{"formula": "monoclinic Cd5SSeTe3", "sg": "Cm, #8", "case": "(001) biaxial strain, ε∥ = +4.5%, ε⊥ = 0", "xc": "DFT-PBEsol", "calculated band gap [eV]": 0.23}
{"formula": "cubic C4H12Br4FeAs", "sg": "F-43m, #216", "case": "pressure: 1 GPa", "xc": "HSE06+D3", "calculated band gap [eV]": 3.06}
{"formula": "MgSn2Se2Te", "sg": "Fmm2", "xc": "OFR2", "calculated band gap [eV]": 0.30}
{"formula": "orthorhombic MgCd2Te3", "sg": "C222, #21", "case": "C222 chemical order, 27% hetero-pairs", "xc": "DFT-HSE06", "calculated band gap [eV]": 1.51}